First-principles data

crystal	space group	case	theory	result
Nb2W5	C2/m	(001) surface, 10.5 Å film	DFT (r2SCAN)	density of states within about 0.2 eV of the Fermi energy 0.764 states/eV per atom
4H-cadmium iodide	P6₃mc	2D form, 2 layers	DFT (LDA)	cleaving energy 0.1 J/m2
LiSn2As2	R-3m	(11-20) surface, 4.0 Å film	DFT (PBEsol)	surface formation energy 0.6 J/m2
Mo2S2SeTe	P3m1	As substituting for Se, 1 in 4	PET-OMat-S+D3(BJ) (machine-learned potential)	ΔE_sub 1.2 eV
monoclinic W₄Se₅Te₃	Pm	vanadium-for-tungsten substitution (site 2 of 4), 1 in 8	r2SCAN+rVV10	calculated width of the largest electronic gap close to EF 0.751 eV; calculated occupied-unoccupied gap 0.000 eV
monoclinic Ge₂Sb₄Se₃Te₅	Cm	2D form, 2 layers	rev-vdW-DF2	calculated Eg 0.0 eV
orthorhombic ScMnNi₂P₂	Pmc2₁	-	DFT (PBEsol)	formation energy per atom -0.9 eV atom⁻¹
orthorhombic HfWO₄	Cmmm	(010) slab, 10.4 Å film	DFT (r2SCAN)	density of states within about 0.2 eV of the Fermi energy 0.648 states/eV per atom